First-principles data

With PBE0-D3(BJ) on r²SCAN+rVV10 geometries, we obtain for the reaction Si-C + H2 → Si-H + H-C of one molecule with one Si-C bond in hydrogenated amorphous silicon carbonitride (a-SiCN:H, 39 at.% H, Si36N22C28H54 cell) (at a representative 1.85 Å Si–C bond, attacked Si coordinated by 1 H, 1 N and 2 C, leaving C by 1 H and 3 Si at 106°, 110° and 116° to the bond) (remark: not checked against measurements; the glass is a bond-switching model) a pre-reactive complex energy relative to the separated reactants (free molecule and empty glass) of -0.13 eV.